Computed values

- oxygen-vacancy–chlorine complex near the interface of an amorphous HfO2 film on amorphous SiO2, within non-crystalline HfO2, 2.7 Å from interface no. 1: HISS (remark: one site in one model; the glass itself may hold the carrier; the same calculation in HSE06 missed its lab check) Et − Ev (0/-1), a-HfO2 5.59 eV, Et − Ev (-1/-3), a-HfO2 5.84 eV
- O_i point defect near the interface of a-HfO2 on a-Al2O3, amorphous Al2O3 side of interface 1, depth 1.9 Å, bound to 1 Al and 2 Hf in the +2 charge state, 2 Al and 1 Hf in the -2 state: HISS (remark: one site in one model; a metastable level in HSE06; the defect moves or rebonds away from this site; its depth differs with its charge; the same calculation in HSE06 missed its lab check) Et − Ev (0/-1), a-HfO2 3.74 eV